bare Ir(111), N atom (bonded to C and Ta, and to Ir of the surface) of intact adsorbed Ta(NtBu)(NEt2)3, coverage 0.63 per nm² | r²SCAN ΔSCF on r²SCAN+rVV10 geometries (remark: not checked against measurements) | core-level N 1s binding-energy shift (relative to N bonded to C and Ta in gaseous Ta(NtBu)(NEt2)3, after adding the adsorbate-free surface's work function): 0.83 eV | initial-state part of the N 1s shift (relative to N bonded to C and Ta in gaseous Ta(NtBu)(NEt2)3, after adding the adsorbate-free surface's work function): 3.18 eV | final-state (screening) part of the N 1s shift (relative to N bonded to C and Ta in gaseous Ta(NtBu)(NEt2)3, after adding the adsorbate-free surface's work function): -2.35 eV
Si3N4 on the polar faces of Al0.25Ga0.75N, N atom (bonded to 1 Al at 1.89 Å and 3 Ga at 1.93 to 1.98 Å; 3.9 Å from the defect's centre; 1.4 Å into the Al0.25Ga0.75N from the interface at the metal face (0001) of Al0.25Ga0.75N) at interstitial H (charge -1; 2.6 Å into the Al0.25Ga0.75N from the interface at the metal face (0001) of Al0.25Ga0.75N) in a stack | r²SCAN ΔSCF on HSE06 geometries (remark: atoms' shifts narrowly missed their lab check; one small model of the interface) | N 1s core-level shift (CLS) from the mean binding energy inside the Al0.25Ga0.75N in the absence of the defect: -0.49 eV
clean (111) surface of platinum, N atom (bonded to 2 C and Hf, and to Pt of the surface; one of 2 alike) of intact adsorbed Hf(NMe2)4, θ = 0.94 nm⁻² | PBEsol ΔSCF on r²SCAN+rVV10 geometries (remark: not checked against measurements) | work-function-corrected N 1s BE shift (adsorbate-free surface Φ added) relative to N bonded to 2 C and Hf in gas-phase TDMAHf: 0.85 eV
α-cristobalite SiO2(101) surface with 4.9 single silanol groups per nm², N atom (in C6H17HfN2S; bonded to 2 C and Hf; one of 2 alike) of the adsorbed product of the step O-Hf(NEtMe)3* + H2S → O-Hf(NEtMe)2(SH)* + HNEtMe (earlier: Hf(NEtMe)4 binds at O-H and loses NEtMe as HNEtMe), θ = 0.61 nm⁻² | HSE06 ΔSCF on r²SCAN+rVV10 geometries (remark: not checked against measurements; the product may have lower forms) | N 1s binding energy shift vs. N bound to 2 C and Hf in gaseous TEMAH: -0.01 eV